Calculated properties

| compound | space group | case | functional | remark | E$_{vac}$ − E$_{CBM}$ [eV] |
|---|---|---|---|---|---|
| LaTeO4F | C2/m | (010) surface, 7.6 Å film | DFT-r2SCAN | - | 3.90 |
| ordered Cd$_{0.5}$Zn$_{0.5}$S(100) surface | P-4m2 | d$_{slab}$ = 9.8 Å | DFT-PBEsol | - | 4.14 |
| imiterite (Ag2HgS2) | P21/c | (010) surface, 11.8 Å film | TASK | - | 3.86 |
| MnPtSe$_{4}$ | C2/m | 2D sheet, 1 monolayer | DFT (LDA) | not the ground state | 5.36 |
| Pb$_{3}$S$_{2}$Br$_{2}$ | - | (001)-oriented slab, about 8 Å thick, orientation given in the ordered crystal's axes, with chlorine in place of the outermost bromine | MS-B86bl | - | 3.36 |
| In$_{2}$GaAs$_{2}$Sb(100) surface | I-4m2 | d$_{slab}$ = 4.3 Å | DFT-r2SCAN | - | 4.05 |
| lithium azide (LiN3) | C2/m | (010) surface, 8.2 Å film | PBEsol+D3(BJ) | - | 1.85 |
| Ag2GeS2Te | Imm2 | (100) surface, 4.1 Å film | SG4 | - | 3.67 |